According to DFT (PBE), trigonal GaN3ScY [P3m1] has a directional harmonic mean hole mass ⟨1/mh*⟩⁻¹ of 0.620 mₑ.
At the r2SCAN meta-GGA level, Ca2ZnMoO6 [I4/m] (remark: doubtful) shows a directional harmonic mean hole mass ⟨1/mh*⟩⁻¹ of 0.723 mₑ.
According to GLLB-SC, trigonal ordered Mg0.5Zn0.5S0.75Se0.25 [P3m1] has a directional harmonic mean hole mass ⟨1/mh*⟩⁻¹ of 0.486 mₑ.
At the PBEsol+D3 level, trigonal ordered AlAs0.5Sb0.5 [P3m1] shows a directional harmonic mean hole mass ⟨1/mh*⟩⁻¹ of 0.233 mₑ, a G_VRH of 32.68 GPa, an aggregate Young's modulus Y (VRH) of 83.69 GPa, a C11 of 109.5 GPa and a C12 of 43.61 GPa.
At the GFN1-xTB (tight binding) level, hexagonal ordered W0.5Mo0.5SSe [P-6m2] shows a directional harmonic mean hole mass ⟨1/mh*⟩⁻¹ of 1.050 mₑ, a G_VRH of 29.80 GPa, an aggregate Young's modulus Y (VRH) of 75.48 GPa, a C11 of 166.6 GPa and a C12 of 31.85 GPa.
According to PBE+D3(BJ), HfZrI8 [P2] has a directional harmonic mean hole mass ⟨1/mh*⟩⁻¹ of 0.626 mₑ, a G_VRH of 7.11 GPa, an aggregate Young's modulus Y (VRH) of 17.65 GPa and a polycrystalline Poisson's ratio ν (Hill average) of 0.242.
At the DFT (PBE) level, orthorhombic La2O5Ti (uniaxially strained by -3% along [100]) shows a directional harmonic mean hole mass ⟨1/mh*⟩⁻¹ of 2.625 mₑ, a strain energy per atom of 4.947 meV per atom and a uniaxial tensile stress (negative in compression) of -3.127 GPa.
According to DFT-LDA, monoclinic Cd5S5SeZn [P2] (uniaxially strained by +1.5% along [001]) has a directional harmonic mean hole mass ⟨1/mh*⟩⁻¹ of 0.230 mₑ.
At the GLLB-SC level, tetragonal Ca2N2Zn [I4/mmm] (biaxial ε∥ = +2.4%, (001) plane) shows a directional harmonic mean hole mass ⟨1/mh*⟩⁻¹ of 0.945 mₑ.
According to vdW-DF-C09, collinsite (Ca2H4MgO10P2) (biaxial ε∥ = +2%, (001) plane) (remark: doubtful) has a directional harmonic mean hole mass ⟨1/mh*⟩⁻¹ of 3.106 mₑ.
At the DFT (PBEsol) level, Li2TaNbO6 [R3] (+3.6% shear strain between [0001] and [1-100]) (remark: doubtful) shows a directional harmonic mean hole mass ⟨1/mh*⟩⁻¹ of 1.764 mₑ.
At the DFT (PBEsol) level, rhombohedral Ge4PbSe3Te2 [R3m] shows a directional harmonic mean hole mass ⟨1/mh*⟩⁻¹ of 0.128 mₑ.
According to DFT (PBEsol), tetragonal TaO2Cl (tantalum dioxychloride) [P4/mmm] (remark: doubtful) has a directional harmonic mean hole mass ⟨1/mh*⟩⁻¹ of 1.751 mₑ.
According to r2SCAN meta-GGA, LiBaLuTeO6 [F-43m] has a directional harmonic mean hole mass ⟨1/mh*⟩⁻¹ of 1.085 mₑ.
At the GLLB-SC level, monoclinic GeO6Si2 [C2/c] (cell parameters taken from SnSi2O6) (remark: doubtful) shows a directional harmonic mean hole mass ⟨1/mh*⟩⁻¹ of 4.035 mₑ.
At the r2SCAN meta-GGA level, orthorhombic Cs2MnSnTe4 [Fddd] shows a directional harmonic mean hole mass ⟨1/mh*⟩⁻¹ of 0.469 mₑ and a maximum local spin moment of 4.356 Bohr magnetons.
At the PBE+D3(BJ) level, monoclinic ordered Cd0.5Hg0.5Cl2 [C2/m] shows a directional harmonic mean hole mass ⟨1/mh*⟩⁻¹ of 1.280 mₑ, a G_VRH of 7.60 GPa, an aggregate Young's modulus Y (VRH) of 20.33 GPa and a polycrystalline Poisson's ratio ν (Hill average) of 0.338.
According to r2SCAN+D4, α-Bi2O5Se [Aem2] has a directional harmonic mean hole mass ⟨1/mh*⟩⁻¹ of 1.859 mₑ.
At the DFT (PBEsol) level, rhombohedral ordered Ge0.25Si0.75 [R3m] shows a directional harmonic mean hole mass ⟨1/mh*⟩⁻¹ of 0.197 mₑ.
At the r2SCAN meta-GGA level, LiNbO2 [P63/mmc] (+1% biaxial strain in the (0001) plane) shows a directional harmonic mean hole mass ⟨1/mh*⟩⁻¹ of 0.629 mₑ, a strain energy per atom of 3.044 meV per atom and an average of the two in-plane principal stresses (tension taken as positive) of 5.492 GPa.
At the DFT-LDA level, wurtzite cadmium telluride [P6_3mc] (uniaxially strained by +1% along [1-100]) shows a directional harmonic mean hole mass ⟨1/mh*⟩⁻¹ of 0.152 mₑ, a strain energy per atom of 0.440 meV per atom and a uniaxial tensile stress (negative in compression) of 0.427 GPa. When unstrained CdTe (zincblende, F-43m) is measured, the hole mass is 0.63 m_e (300 K).
According to DFT (PBE), monoclinic GeO7Sc2Si [Cm] (remark: doubtful) has a directional harmonic mean hole mass ⟨1/mh*⟩⁻¹ of 3.059 mₑ.
At the DFT (PBE) level, K2NaAsCl6 [Fm-3m] shows a directional harmonic mean hole mass ⟨1/mh*⟩⁻¹ of 2.391 mₑ.
According to PBE+U, rhombohedral Fe2O6PbTi [R3] has a directional harmonic mean hole mass ⟨1/mh*⟩⁻¹ of 1.834 mₑ and a maximum local spin moment of 4.107 Bohr magnetons.
According to RPBE, CdZn3O4 [Cm] (+1% uniaxial strain along [100]) has a directional harmonic mean hole mass ⟨1/mh*⟩⁻¹ of 0.288 mₑ.
At the DFT-LDA level, orthorhombic Ge2N2O [Cmc2_1] shows a directional harmonic mean hole mass ⟨1/mh*⟩⁻¹ of 1.576 mₑ.
According to DFT (PBE), CuInSi2O6 [C2/c] (remark: doubtful) has a directional harmonic mean hole mass ⟨1/mh*⟩⁻¹ of 5.215 mₑ.
According to DFT (PBEsol), tetragonal Ba2O9SrTi3 [P4mm] (biaxial ε∥ = -1.2%, (001) plane) has a directional harmonic mean hole mass ⟨1/mh*⟩⁻¹ of 1.176 mₑ, a strain energy per atom of 3.642 meV per atom and an average of the two in-plane principal stresses (tension taken as positive) of -3.792 GPa.
According to DFT (PBEsol), tetragonal O9Pb3SnTi2 [P4/mmm] (remark: doubtful) has a directional harmonic mean hole mass ⟨1/mh*⟩⁻¹ of 0.472 mₑ.
At the DFT (PBEsol) level, Pb2HfTiO6 [P4mm] shows a directional harmonic mean hole mass ⟨1/mh*⟩⁻¹ of 0.508 mₑ, a G_VRH of 52.93 GPa, an aggregate Young's modulus Y (VRH) of 139.8 GPa, a C11 of 266.7 GPa and a C12 of 92.08 GPa.
At the vdW-DF-C09 level, orthorhombic ordered W0.5Mo0.5O3 [Pmc2_1] (biaxial ε∥ = +0.5%, (001) plane) shows a directional harmonic mean hole mass ⟨1/mh*⟩⁻¹ of 1.718 mₑ.
At the DFT-LDA level, trigonal ordered K0.5Na0.5Cl [P-3m1] (biaxial ε∥ = +1.5%, (0001) plane) shows a directional harmonic mean hole mass ⟨1/mh*⟩⁻¹ of 1.246 mₑ, a strain energy per atom of 1.154 meV per atom and an average of the two in-plane principal stresses (tension taken as positive) of 0.706 GPa.